Simulation summary

With B2GP-PLYP-D3(BJ)//ωB97X-D3(BJ), we obtain for the unimolecular decomposition of SnHI3(g) to SnHI2(g) and I(g) (remark: not checked against measurements) a ΔE_diss(0 K) of 2.51 eV.
Calculations on the unimolecular decomposition of COF2(g) to CF2(g) and O(g) with CCSD(T)//ωB97X-D3(BJ) (remark: not checked against measurements) yield a ΔE_diss(0 K) of 6.69 eV.
Calculations on the gas-phase dissociation YCl3(NHMe2) → YCl3 + HNMe2 with PBE0-D3(BJ)//ωB97X-D3(BJ) (remark: not checked against measurements) yield a ΔE_diss(0 K) of 1.68 eV.
Calculations on the gas-phase dissociation BH2(OSiMe3) → BH2 + OSiMe3 with B2GP-PLYP-D3(BJ)//ωB97X-D3(BJ) (remark: not checked against measurements) yield a ΔE_diss(0 K) of 6.54 eV.
Calculations on the ZrCl3 + GeH3 dissociation channel of the isolated Zr(GeH3)Cl3 molecule with ωB97M-V//ωB97X-D3(BJ) (remark: not checked against measurements) yield a ΔE_diss(0 K) of 2.27 eV.
With PBE0-D3(BJ)//ωB97X-D3(BJ), we obtain for the gas-phase dissociation Cu(acac)(PF3) → Cu(acac) + PF3 (acac: acetylacetonato) (remark: not checked against measurements) a ΔE_diss(0 K) of 1.48 eV.
Calculations on the gas-phase dissociation AlH(iBu) → Al(iBu) + H with r2SCAN-D4//ωB97X-D3(BJ) (remark: not checked against measurements) yield a ΔE_diss(0 K) of 2.29 eV.
With ωB97M-V//ωB97X-D3(BJ), we obtain for the gas-phase dissociation tBuSH → CH3C(CH2)(CH3)SH + H (parent molecule: tert-butanethiol) (remark: not checked against measurements) a ΔE_diss(0 K) of 4.27 eV.
Calculations on the unimolecular decomposition of LaBr2(NH2)(g) to LaBr(NH2)(g) and Br(g) with r2SCAN-D4//ωB97X-D3(BJ) (remark: not checked against measurements) yield a ΔE_diss(0 K) of 4.77 eV.
With B2GP-PLYP-D3(BJ)//ωB97X-D3(BJ), we obtain for the gas-phase dissociation AlH2(NMe3) → AlH2 + NMe3 (remark: not checked against measurements) a ΔE_diss(0 K) of 1.19 eV.
With PBE0-D3(BJ)//ωB97X-D3(BJ), we obtain for the gas-phase dissociation Sr(C5Me5) → Sr + C5Me5 (remark: not checked against measurements) a ΔE_diss(0 K) of 2.64 eV.
With PBE0-D3(BJ)//ωB97X-D3(BJ), we obtain for the gas-phase dissociation SnMe(OMe) → Sn(OMe) + CH3 (remark: not checked against measurements) a ΔE_diss(0 K) of 2.42 eV.
Calculations on the gas-phase dissociation ZnEt(OEt) → Zn(OEt) + C2H5 with r2SCAN-D4//ωB97X-D3(BJ) (remark: not checked against measurements) yield a ΔE_diss(0 K) of 2.72 eV.
Calculations on the gas-phase dissociation SnF4(py) → SnF3(py) + F (py: pyridine) with B2GP-PLYP-D3(BJ)//ωB97X-D3(BJ) (remark: not checked against measurements) yield a ΔE_diss(0 K) of 4.78 eV.
Calculations on the unimolecular decomposition of C5F12(g) to CF3CF2CF2CF2CF2(g) and F(g) (parent molecule: perfluoropentane) with PBE0-D3(BJ)//ωB97X-D3(BJ) (remark: not checked against measurements) yield a ΔE_diss(0 K) of 5.11 eV.
With r2SCAN-D4//ωB97X-D3(BJ), we obtain for the gas-phase dissociation AlCl2(OEt) → AlCl2 + OEt (remark: not checked against measurements; a structure keeps a stray imaginary mode) a ΔE_diss(0 K) of 4.52 eV.
With ωB97M-V//ωB97X-D3(BJ), we obtain for the gas-phase dissociation Ir(O2CH)2 → Ir(O2CH) + O2CH (remark: not checked against measurements; a ground state's spin is unsure) a ΔE_diss(0 K) of 5.05 eV.
With PBE0-D3(BJ)//ωB97X-D3(BJ), we obtain for the unimolecular decomposition of HCOF(g) to HCO(g) and F(g) (remark: not checked against measurements) a ΔE_diss(0 K) of 5.10 eV.
Calculations on the unimolecular decomposition of HfHF2(g) to HfF2(g) and H(g) with CCSD(T)//ωB97X-D3(BJ) (remark: not checked against measurements; the spin-orbit correction may lower a closed shell slightly too much) yield a ΔE_diss(0 K) of 2.80 eV.
Calculations on the gas-phase dissociation InEt(hmds) → In(hmds) + C2H5 (hmds: bis(trimethylsilyl)amido) with PBE0-D3(BJ)//ωB97X-D3(BJ) (remark: not checked against measurements) yield a ΔE_diss(0 K) of 0.53 eV.
With CCSD(T)//ωB97X-D3(BJ), we obtain for the InCl2 + NSi2H6 dissociation channel of the isolated InCl2(NSi2H6) molecule (remark: not checked against measurements) a ΔE_diss(0 K) of 3.36 eV.
With r2SCAN-D4//ωB97X-D3(BJ), we obtain for the gas-phase dissociation InMe(vinyl) → In(vinyl) + CH3 (remark: not checked against measurements) a ΔE_diss(0 K) of 1.04 eV.
Calculations on the unimolecular decomposition of GeCl(OH)3(g) to Ge(OH)3(g) and Cl(g) with CCSD(T)//ωB97X-D3(BJ) (remark: not checked against measurements) yield a ΔE_diss(0 K) of 4.18 eV.
With PBE0-D3(BJ)//ωB97X-D3(BJ), we obtain for the unimolecular decomposition of MoO2Br2(g) to MoOBr2(g) and O(g) (remark: not checked against measurements) a ΔE_diss(0 K) of 5.83 eV.